KReCl4F2 (I4/mmm) by SevenNet-0 (machine-learned potential) (remark: doubtful: the cell and its end members may not have kept one structure) -> excess enthalpy over a mechanical mixture of Fm-3m KReF6 and Fm-3m KReCl6 4.164 meV atom⁻¹